## the reactant complex of the gas-phase abstraction ZrF4 + GeH3 → ZrF3 + GeH3F, doublet
ωB97X-D3(BJ) results
Zr–F separation for the bond that undergoes scission in the reaction: 1.91 angstrom
Mayer bond order (MBO) of the Zr–F bond cleaved during the reaction: 0.90
r(Ge–F) for the bond made in the reaction: 3.28 angstrom
Mayer bond order of the Ge–F bond formed in the reaction: 0.00

## amorphous mixed oxide of indium, gallium and zinc in the atomic proportions 2:3:1, Ga atom (with a share of the trapped electrons; neighbours O at 1.84, 1.88 and 1.89 Å; nearest metal In at 2.63 Å; 4.05 Å from the defect) at interstitial H (charge -1; as a hydroxyl; nearest metals Zn at 2.3 Å, Zn at 2.4 Å, Ga at 2.5 Å, Ga at 2.6 Å and Zn at 2.7 Å)
r2SCAN results
remark: not checked against measurements; a learned potential made the glass; metals trap two of the electrons, and in HSE06 such forms are almost never as stable as charge +1; without the cell's charged background, about 0.2 eV higher per unit of positive charge; with the core hole its sign may differ
Ga 1s binding energy shift without final-state effects, relative to the Ga average in the defect-free film: 0.01 eV
initial-state Ga 1s core-level binding energy shift relative to the same atom in the defect-free structure: 0.51 eV

## silicon carbodiimide nitride (Si₂CN₄) (Aea2), rhenium substitutional on carbon (ReC)
HSE06 results
remark: a charge may not be stable; the carriers may be the host's own
most positive stable charge state: 3 e

## a-Ga-Zn-O (cation ratio Ga:Zn = 2:1), O atom (of a hydroxyl; neighbours Ga at 1.89 Å (which has 4 O), Zn at 2.07 Å (4 O); H at 0.968 Å; 0.97 Å from the defect) at interstitial H (charge -1; as a hydroxyl; nearest metals Ga at 2.4 Å, Zn at 2.6 Å, Zn at 2.7 Å, Zn at 3.1 Å and Ga at 3.2 Å)
LAK ΔSCF on r2SCAN geometries results
remark: a learned potential made the glass; metals trap two of the electrons; without the cell's charged background, about 0.2 eV higher per unit of positive charge
XPS chemical shift ΔE_b of the O 1s level relative to its mean in the defect-free film: 1.44 eV

## x = 1.75 composition of a-SiOₓ modeled by Si₄₀O₇₀, one NH3 molecule, most stable location in one simulation box, center-to-nearest-atom distance in undisturbed glass: 2.69 Å, shortest contact: N···Si 2.46 Å
rev-vdW-DF2 on r2SCAN+rVV10 geometries results
remark: not checked against measurements; the glass is a bond-switching model
ΔE_sol (free gas → dissolved state, negative if exothermic): -0.67 eV

## hexagonal gallium(III) nitride, rhenium substitutional on gallium (ReGa), charge +1, spin 1/2, about Cs symmetry, nucleus: Ga with 4 N at 1.93 to 1.98 Å, 3.28 Å from the atom with the most spin, mean of 2 alike
r2SCAN on HSE06 geometries results
e²qQ/h for ⁶⁹Ga: 11.5 MHz
local spin population from Voronoi analysis: 0.007 electrons

## surface step SiF* + H* → HF* + Si* over Co/Si-terminated CoSi₂(110)
r2SCAN+rVV10//rev-vdW-DF2 results
remark: not checked against measurements
ΔE_r (each adsorbed species calculated separately): 2.13 eV

## (001) surface of SnF₄, reaction SnI2* + 2 F* → Sn vacancy + SnF2I2(g) at a top Sn atom (originally bonded to 6 F), lateral cell area of 1.65 nm²
HSE06-D3(BJ)//r2SCAN+rVV10 results
remark: not checked against measurements; a state may be metastable
etch product desorption energy: 2.82 eV

## amorphous In-Ga-Zn oxide (In:Ga:Zn = 3:1:2), O atom (bonded to 1 In, 2 Ga and 1 Zn; 3.99 Å from the defect) at interstitial H (charge +1; as a hydroxyl; nearest metals In at 2.4 Å, In at 2.4 Å, Ga at 2.4 Å, Zn at 2.6 Å and Zn at 3.2 Å)
HSE06 on r2SCAN geometries results
remark: such values missed their lab check; a learned potential made the glass
C_Q(¹⁷O): -2.98 MHz

## bare Ru(0001), C atom (bonded to H, 2 C and Zr, and to Ru of the surface) of intact adsorbed ZrCp(NMe2)3, coverage 0.99 per nm²
r2SCAN on r2SCAN+rVV10 geometries results
remark: partly dissociated, with a bond stretched by over 18%
net Bader charge of the carbon atom in the ground state: -0.30 e
final-state partial charge on C from Bader analysis, including the charge of the core hole: -1.13 e
core-hole-induced increase in the adsorbate's Bader electron count (overestimates CT): 0.91

## aqueous cleavage of the Si-Si bond of SiHF-Si on an edge of a ten-atom silicon cage capped with H, as on a (100) face (a cluster model of silicon), by HF₂⁻ with NH₄⁺, associative route in 1 M pre-associated etchant with 3 extra explicit solvent waters
PBE0-D3(BJ)/SMD//B3LYP-D4 results
remark: this method missed its lab check
ΔG‡ at 25 °C (maximum rise in G from the reactants or any prior minimum): 67.9 kJ mol⁻¹
log₁₀(k_TST/s⁻¹) per bond (25 °C, [preassociated etchant] = 1 M): 0.9

## diamond-cubic germanium, substitutional iridium (IrGe), most stable configuration of each charge state
HSE06 results
remark: the spin is unsure
ΔE_f (q = -1, E_F = E_VBM) at a hydrostatic volume change ΔV/V_0 = -1.5%: -27 meV
ΔE_f (q = -1, E_F = E_VBM) at a hydrostatic volume change ΔV/V_0 = +1.5%: 24 meV
strain-induced change in formation energy of the defect in charge state -1 with the Fermi level at the valence band maximum, most favourable orientation, (001) biaxial strain of -2%: -346 meV
strain-induced change in formation energy of the defect in charge state -1 with the Fermi level at the valence band maximum, most favourable orientation, (001) biaxial strain of +2%: -281 meV
formation energy at -1% strain under [110] uniaxial stress relative to the unstrained crystal, charge state -1, energetically most favourable orientation, Fermi level at the valence band maximum: -126 meV
formation energy at +1% strain under [110] uniaxial stress relative to the unstrained crystal, charge state -1, energetically most favourable orientation, Fermi level at the valence band maximum: -145 meV

## beta-gallium(III) oxide, gallium–indium defect pair (Gaᵢ–In(Ga)), charge +3, on the Ga site with 4 O at 1.84 to 1.87 Å and the Ga site with 6 O at 1.94 to 2.07 Å, atom: In with 6 O at 2.08 to 2.22 Å, part of the defect
r2SCAN results
net Bader charge on In in the ground state: 1.99 e

## 2-atom Co cluster on bare Si₀.₅Ge₀.₅(100), with buckled dimers (p(2×2)), lowest-energy motif found, surface reactions not excluded
r2SCAN+rVV10 results
remark: an atom lies within the surface; it reacts with the surface, and a lower structure may well be missing
shortest intracluster Co–Co distance: 2.64 angstrom
nearest-neighbor distance to a surface Si atom: 2.10 angstrom
cluster net charge from Bader analysis: -1.18 e
total Hirshfeld spin moment of the cluster: 0.0 μ_B
cluster/support interaction energy with the isolated cluster kept at its adsorbed geometry (positive for attraction): 7.45 eV

## amorphous In-Ga-Zn oxide (In:Ga:Zn = 2:1:2), O atom (bonded to 2 Ga and 2 Zn at 1.88 to 2.20 Å), defect-free, quenched sample 7
r2SCAN with semicore states results
remark: such values missed their lab check; a learned potential made the glass
C_Q(¹⁷O): -4.23 MHz

## zircon-type ZrSiO₄, vacancy–fluorine defect pair (VO–FO), most stable configuration of each charge state
HSE06 results
remark: not checked against measurements
lowest principal value of the defect elastic dipole, q = +3, Fermi energy at the valence-band maximum (expansion positive): 2.2 eV
intermediate principal component of the defect elastic dipole in charge state +3, Fermi energy at the valence-band maximum, positive for a defect that expands the host: 4.7 eV
largest principal value of the elastic dipole tensor in charge state +3 with the Fermi level at the VBM (positive for lattice expansion): 15.5 eV